Computed values

| Formula | System | Functional | Remark | Result |
|---|---|---|---|---|
| hydroxylated monoclinic HfO2(-111) with 2.3×10¹⁴ terminal and 2.3×10¹⁴ bridging OH/cm² | etch step *Hf + *OH + HF(g) → *Hf-F + H2O(g) (HF turning OH into H2O), cell area 1.31 nm² | RPBE//r2SCAN+rVV10 | not checked against measurements; a barrierless path may exist; a higher saddle may lie on the way; a lower path may exist; the saddle covers only a later part of the step; the saddle covers only part of the step | E_TS − E_products(ads) -0.01 eV |
| carbon dangling bond back-bonded to three silicon atoms near the interface of Al2O3 with the (0001) face of 4H-SiC | 1.0 Å into the 4H-SiC from interface 2, the C face, (000-1), of 4H-SiC against Al2O3, total charge 0, reaction: among the atoms of C• + H2, a step that breaks C-H and Al-H and forms C-H, Al-H and Al-H | r2SCAN meta-GGA | one path at one site in one model; a more direct path may be much lower; an end point may not be fully relaxed; more than one step, with one saddle converged; the same calculation in HSE06 missed its lab check | barrier height for the reverse reaction 0.88 eV |
| Si(110)/SiO2 system | Si dangling bond (backed by three Si, a centre of the Pb family) near the interface, 0.7 Å into the Si from interface 2, total charge 0, reaction: Si• + H2O → Si-OH + H | RPBE | one path at one site in one model; the bonds that change differ from those named; the released atom ends up bonded, not free; the products have a lower arrangement; not checked against measurements | barrier height for the reverse reaction 0.51 eV |
| a Ge dangling bond (backed by two Ge and one O) near the interface of Al2O3 on Ge(001) | 0.3 Å into the Ge from interface 2, the lower (001) face of Ge against Al2O3, total charge 0, reaction: Ge• + H2 → Ge-H + H | HISS | one path at one site in one model; the released atom ends up bonded, not free; an end point may not be fully relaxed; more than one step, with one saddle converged; not checked against measurements | barrier height for the reverse reaction 0.87 eV |
| an O vacancy near the interface of amorphous HfO2 on amorphous In2O3 | 1.6 Å into the amorphous In2O3 from interface 2, total charge 0, reaction: the O vacancy + H2 → 2 H on its cations | HISS | one path at one site in one model; may include a change elsewhere in the stack; not checked against measurements | barrier height for the reverse reaction 1.08 eV |
| V_O defect in the interface region of a-Al2O3 on a-InGaZn4O7 | 0.7 Å into the amorphous Al2O3 from interface 1, total charge +2, reaction: H in the O vacancy + H on a nearby anion → the vacancy + H2 | HISS | one path at one site in one model; the H2 is bound to the site; not checked against measurements | barrier height for the reverse reaction 0.73 eV |
| N vacancy close to the Si3N4/GaN interface for the two polar orientations of GaN | 1.4 Å into the amorphous Si3N4 from interface 2, the N face, (000-1), of GaN against Si3N4, total charge +1, reaction: the N vacancy + H2 → 2 H on its cations | HISS | one path at one site in one model; the bonds that change differ from those named; not checked against measurements | barrier height for the reverse reaction 1.38 eV |
| α-Al2O3(0001), hydroxylated, 15.3 bridging OH groups/nm² | reaction O-H* + O-MoCl4* → (O)2MoCl3* + HCl (later ligand exchange; following O-H* + MoCl5 → O-MoCl4* + HCl; the grafted Mo is bonded to one O of the surface), surface supercell of 1.37 nm² | rev-vdW-DF2//r2SCAN+rVV10 | r2SCAN+rVV10 missed its lab check on barriers; other bonds change too | barrier for the back reaction of the adsorbed products 1.10 eV |
| F-terminated Si(100)-(2×1), one F per dimer atom | etch step (*Si)2(*SiF)Si• + SF6(g) → (*Si)2(*SiF)SiF + SF5(g) (the dangling bond taking F from SF6), cell area 1.18 nm² | HSE06-D3(BJ)//r2SCAN+rVV10 with a CCSD(T) cluster correction | this method missed its lab check on barriers; its electronic state is in doubt; semilocal DFT tends to lower or remove radicals' barriers | E_TS − E_products(ads) 2.17 eV |
| regular Si-O bond near the interface of HfO2/SiO2 on Si0.75Ge0.25(001) strained to Si | 0.5 Å into the amorphous SiO2 from interface 1, the upper (001) face of Si0.75Ge0.25 against SiO2, total charge 0, reaction: Si-O + NH3 → Si-NH2 + H-O | HISS | one path at one site in one model; may include a change elsewhere in the stack; the products have a lower arrangement; not checked against measurements | barrier height for the reverse reaction 0.69 eV; energy of reaction (final minus initial state) 2.44 eV |
| bare monoclinic ZrO2(-111) | etch step *ZrBr + HBr(g) → *ZrBr-Br + H (on 1 O) (HBr splitting its H-Br bond; once the site has reacted with 1 HBr), 1.33 nm² cell | r2SCAN+rVV10 | not checked against measurements; a barrierless path may exist; a higher saddle may lie on the way; other bonds change too; the product isn't quite the equation's; the saddle covers only a later part of the step; the saddle covers only part of the step | energy barrier for the back reaction 0.71 eV |
| (0001) face of 4H-SiC with every outermost silicon atom terminated by a single OH | etch step (*C)3Si(OH) + HBr(g) → (*C)3SiBr + H2O(g) (HBr replacing OH), in-plane cell area of 0.98 nm² | RPBE//r2SCAN+rVV10 | r2SCAN+rVV10 missed its lab check on barriers; a higher saddle may lie on the way; on the hexagonally stacked one of this polytype's two terraces; the saddle covers only a later part of the step; the saddle covers only part of the step; the saddle may be that of another motion | transition-state energy relative to the adsorbed products 1.72 eV |
| defect-free O site near the all-amorphous interface of Al2O3 on In3GaZn2O8 | 2.3 Å into the amorphous In3GaZn2O8 from interface 1, total charge +1, reaction: O-H → H on another O, sought towards the channel's middle | HSE06 hybrid DFT | one path at one site in one model; an end point may not be fully relaxed; not checked against measurements | barrier height for the reverse reaction 0.93 eV |
| three-coordinated Si defect (2 × N, 1 × O neighbors) near the interface of Si(001) with Si4O5N2 | 4.1 Å into the amorphous Si4O5N2 from interface 1, total charge 0, reaction: Si-F + H2O → Si-OH + HF | r2SCAN+rVV10 | one path at one site in one model; an end point may not be fully relaxed; the path dips below its end; the products have a lower arrangement; not checked against measurements | barrier height for the reverse reaction 0.86 eV; energy of reaction (final minus initial state) 0.87 eV |
| an O vacancy near the interface of amorphous Al2O3 on β-Ga2O3(-201) | 6.0 Å into the β-Ga2O3 from interface 1, total charge 0, reaction: the O vacancy + H2 → 2 H on its cations | HSE06 hybrid DFT | one path at one site in one model; the H2 is bound to the site; not checked against measurements | barrier height for the reverse reaction 1.84 eV |
| threefold-coordinated Ga atom with one dangling bond and three N neighbours, near the interface between HfO2 and GaN(0001) | 0.7 Å into the GaN from interface 1, the Ga face, (0001), of GaN against HfO2, total charge 0, reaction: Ga• + H2 → Ga-H + H | r2SCAN+rVV10 | one path at one site in one model; the end was held apart, and is no minimum; the released atom ends up bonded, not free; a doubtful saddle; no saddle lies above both ends; not checked against measurements | barrier height for the reverse reaction 0.00 eV |
| NiAl(110) with 1.1 Cl per nm² on its terrace | etch step *NiCl + *Cl → NiCl2(g) (the Ni is an adatom, and takes Cl from the terrace), 0.92 nm² cell | r2SCAN+rVV10 | not checked against measurements; a structure isn't fully relaxed; the saddle may be that of another motion | E_TS − E_products(ads) 0.19 eV |
| Re(0001) with 3.8 F/nm² on the terrace | etch step *ReF2 + *F → ReF3(g) (the Re is an adatom, and takes F from the terrace), cell area 1.05 nm² | RPBE//r2SCAN+rVV10 | not checked against measurements; a structure isn't fully relaxed | E_TS − E_products(ads) 0.42 eV |
| Si dangling bond back-bonded to three C atoms near the interface of SiO2 on the polar faces of 4H-SiC (model 2) | 0.7 Å into the 4H-SiC from interface 1, the Si face, (0001), of 4H-SiC against SiO2, total charge 0, reaction: Si• + H2 → Si-H + H | r2SCAN+rVV10 | one path at one site in one model; the end is hardly a minimum; the same calculation in HSE06 missed its lab check | barrier height for the reverse reaction 0.02 eV; energy of reaction (final minus initial state) 0.55 eV |
| OH-covered a-InGaZnO4 with 6.9 OH nm⁻² | reaction O-H* + SiH3(NiPr2) → O-SiH3* + HNiPr2 (first ligand exchange), surface supercell of 1.16 nm² | rev-vdW-DF2//r2SCAN+rVV10 | r2SCAN+rVV10 missed its lab check on barriers; a higher saddle may lie on the way; one patch of a glass that a learned potential made; the by-product is still bonded | barrier for the back reaction of the adsorbed products 0.63 eV |
| defect-free O site near the all-amorphous interface of Al2O3 on InGaZnO4 | 3.1 Å into the amorphous Al2O3 from interface 2, total charge +1, reaction: O-H → H on another O, sought towards the channel's middle | HSE06 hybrid DFT | one path at one site in one model; may include a change elsewhere in the stack; the products have a lower arrangement; not checked against measurements | barrier height for the reverse reaction 0.31 eV; energy of reaction (final minus initial state) -0.20 eV |
| clean Si(001)-(2×1) | reaction BH3(g) → BH2* + H* (dissociative adsorption; BH2 goes to the Ge atom and H to the Si atom) at the two atoms of one dimer (bare Si and bare Ge), surface supercell of 2.36 nm² | rev-vdW-DF2//r2SCAN+rVV10 | r2SCAN+rVV10 missed its lab check on barriers; other bonds change too | activation energy for the back reaction 0.24 eV |
| near-interface dangling-bond defect on a Si atom bonded to three other Si atoms, in HfO2/SiO2 on (001) silicon | 0.4 Å into the Si from interface 1, the upper (001) face of Si against SiO2, total charge +1, reaction: Si-H + H on an anion → bare Si + H2 | HISS | one path at one site in one model; the products have a lower arrangement; the same calculation in HSE06 missed its lab check | barrier height for the reverse reaction 0.88 eV |
| OH-terminated α-cristobalite SiO2(101) (4.9 single silanols/nm²) | etch step (*NH)2(*O)SiF + HF(g) + HF(g) → (*NH)(*O)SiF2···*NH2 + HF(g) (HF adding across the Si-N back bond, with a second HF as the proton's relay; NH in place of two of the site's O neighbours), cell area 1.63 nm² | ωB97M-V//r2SCAN+rVV10 | r2SCAN+rVV10 missed its lab check on barriers; a higher saddle may lie on the way; the saddle covers only a later part of the step; the saddle covers only part of the step | E_TS − E_products(ads) 0.41 eV |